Computed values

We ran DD-RSH-CAM on Cd4TeSe3 (P-43m) and found that its computed bandgap is 1.26 eV.
We ran HSE06 on Co2Si2Ge (P-3m1) (on the lattice of Co2Ga2Ge) and found that its computed bandgap is 0.00 eV.